First-principles data

| crystal | space group | case | theory | ground-state partial charge on germanium from Bader analysis [e] | Ge Bader charge variation ΔQ with respect to the perfect lattice [e] |
|---|---|---|---|---|---|
| rutile GeO2 | P42/mnm | vanadium (V, which isn't a vacancy) on Ge's site, charge +1, atom: Ge with 6 O at 1.86 to 1.92 Å, 2.9 Å from the defect | r²SCAN | 2.58 | 0.00 |